First-principles data

When Cr₂RuS₅ in #2 is calculated with r²SCAN+rVV10, the ΔE_f is -0.89 eV per atom.
When a LiLa₄MoRe₂O₁₂(11̄2) slab in #2 is calculated with r²SCAN, the surface energy γ is 1.29 J/m².
We ran r²SCAN on Ti₅VCrBi in #123 and found that its calculated density is 6.43 g/cm³, its energy relative to competing phases is 123 meV atom⁻¹, its cohesive energy E_c is 4.21 eV per atom and its total DOS at the Fermi energy is 0.84 per eV per atom.
We ran r²SCAN on LuFe₁₂B₆ in #166 and found that its ΔE_f is -0.18 eV per atom.
When Ba₂Sb₂O₅ in #62 is calculated with diffusion Monte Carlo on cohesion (with LDA's fixed nodes), the cohesive energy E_coh from diffusion quantum Monte Carlo is 4.79 eV per atom.
When Nb₂S₅ in #11 is calculated with r²SCAN, the cell volume per atom is 20.4 Å^3/atom.
When La₃Rh₂Pt in #182 is calculated with r²SCAN, the net spin moment is 0.00 Bohr magnetons per atom.
When Cu₃V₄O₁₂ in #204 is calculated with r²SCAN, the net spin moment is 0.05 Bohr magnetons per atom.
We ran HSE06 on NaLiS in P4/nmm and found that its theoretical band gap E_g is 4.18 eV.
When LiMn₂Pd₃ in #12 is calculated with r²SCAN, the net spin moment is 0.00 Bohr magnetons per atom.
We ran r²SCAN+rVV10 on Cu₂SnPS₄F in #4 and found that its theoretical E_g^dir is 1.26 eV.
We ran r²SCAN on Sc₃Ge₂ in #140 and found that its ΔE_f is -0.86 eV per atom.